Computed values

CaLaAlO4 in I4mm by LDA -> magnetization M 0.00 μB per atom
Zr2TcAu in P4/mmm by r2SCAN -> magnetization M 0.00 μB per atom
FeB2 (iron diboride) in Pnma by r2SCANh -> magnetization M 0.00 μB per atom
Cd8Sn4Ge4BiP15 in P1 by r2SCANh -> magnetization M 0.00 μB per atom
Zn4CoFe4Rh3O16 in C2/m by HSE06 -> magnetization M 0.00 μB per atom
TiNb3Sn2C2 in P3m1 by r2SCAN -> magnetization M 0.00 μB per atom
Mn5Co24 in I-43m by r2SCAN -> magnetization M 2.14 μB per atom
YGG (yttrium gallium garnet) by r2SCAN -> magnetization M 0.00 μB per atom
K2TeO4 (potassium tellurate) in I4/mmm by r2SCAN -> magnetization M 0.00 μB per atom
Pd12AgBi3 in P4/mmm by r2SCAN -> magnetization M 0.00 μB per atom
Pb4Bi2S7 in R-3m by r2SCAN+rVV10 -> magnetization M 0.00 μB per atom
LiVP2Se6 in C2 by r2SCAN (remark: the magnetic order is undecided) -> magnetization M 0.20 μB per atom
Ag16BiGa7B8S32 in I-4 by r2SCANh -> magnetization M 0.00 μB per atom
HfSnO4 in P2/c by PBE0 -> magnetization M 0.00 μB per atom
Ag4Al7 in C2/m by r2SCAN -> magnetization M 0.00 μB per atom
Zr3CuS in Cmcm by r2SCAN -> magnetization M 0.00 μB per atom
SeF6 (selenium hexafluoride) in R-3 by HSE06+D3 -> magnetization M 0.00 μB per atom
FeBe8Ge3Si4P16 in I-4 by r2SCAN (remark: the magnetic order is undecided) -> magnetization M 0.12 μB per atom
ordered Sr1.75Ca0.25MnFeO6 in R3m by r2SCAN+U -> magnetization M 0.56 μB per atom
Ca7MgGe16O40 in Cm by r2SCANh -> magnetization M 0.00 μB per atom
GdAlO3 perovskite in Pnma by r2SCAN -> magnetization M 0.00 μB per atom
LaMnFeGe2 in I-4m2 by r2SCAN -> magnetization M 0.00 μB per atom
TiIrGe in Ima2 by r2SCAN (remark: the magnetic order is undecided) -> magnetization M 0.17 μB per atom
NaInO2 (sodium indate) in R-3m by HSE06 -> magnetization M 0.00 μB per atom